Computed values

formula & symmetry & functional & mixing enthalpy with respect to Cmc21 Ga$_{2}$S$_{3}$ and Cmc21 Ga$_{2}$Se$_{3}$ [meV/atom] \\
\hline
Ga$_{2}$Se$_{2}$S & Cm & vdW-DF3-opt1 & 11.17 \\